Simulation summary

Al2 Ca1 Zn4 [I4/mmm], (101) surface, t_film = 8.2 Å by DFT (PBEsol) => work function φ 4.43 eV
Al4 Cu2 Ir1 Ni1 [Cmm2], Co_{Ir} defect, 1 out of 4 by DFT (PBEsol) => DOS within ~0.4 eV of E_F 0.293 states/eV per atom
Ba2 In1 Pt4 Sn1 [P-3m1] by DFT (PBEsol) => c44 14.89 GPa, VRH Poisson's ratio 0.320, polycrystalline P-wave velocity 3.059 km s⁻¹, polycrystalline shear wave velocity 1.575 km s⁻¹, θ_D from the mean sound velocity 179.3 K
Al5 Ti4 [I4/mmm], (110) surface, t_film = 12.2 Å by r2SCAN meta-GGA => DOS within ~0.2 eV of E_F 0.893 states/eV per atom
InGa2Sn [P4/nmm], (101) surface, 12.3 Å film by DFT (PBEsol) => work function φ 4.11 eV
Au1 Cu4 [I4/m], (110) surface, t_film = 8.3 Å by PET-OMat-S (machine-learned potential) => surface energy σ 1.53 J/m^2; vs experimental value: Cu0.8Au0.2 (alloy): mean surface energy 1.16 J/m² (1123 K)
hexagonal TaB2, Cd_{Ta} defect, 1 out of 24 by vdW-DF3-opt2 => DOS within ~0.4 eV of E_F 0.312 states/eV per atom
CrF6MgRb [P312, no. 149], K atom occupying a Rb lattice site, 25% K by DFT (PBEsol) => total magnetization of the cell 12 μB, largest local spin magnetic moment μ_spin 2.506 μB
Po1 Sc1 [P63/mmc], (11-20) surface, t_film = 4.0 Å by DFT (PBEsol) => DOS within ~0.2 eV of E_F 1.216 states/eV per atom
Ag1 F8 La2 [C2/m] by WC => calculated band gap 0.00 eV
Ba2 Sr2 Zn1 [I4/mmm], (110) surface, t_film = 8.7 Å by r2SCAN meta-GGA => DOS within ~0.2 eV of E_F 1.233 states/eV per atom
Al1 Au2 [Fm-3m], (110) surface, t_film = 4.2 Å by HSE03 => work function φ 4.70 eV
S8 Se2 Ta2 W3 [Cm], freestanding sheet, 2-layer-thick film by rVV10 => energy of cleavage 0.48 J/m^2
Ga2 Mg1 [I4/mmm], (110) surface, t_film = 10.7 Å by r2SCAN meta-GGA => surface energy σ 0.56 J/m^2
Ag1 Ba5 [P4/mmm], (101) surface, t_film = 8.1 Å by DFT (PBEsol) => surface energy σ 0.43 J/m^2
pyrite-type PtN2, Ta_{Pt} defect, 1 out of 8 by DFT (PBEsol) => total magnetization of the cell 0.935 μB, largest local spin magnetic moment μ_spin 0.501 μB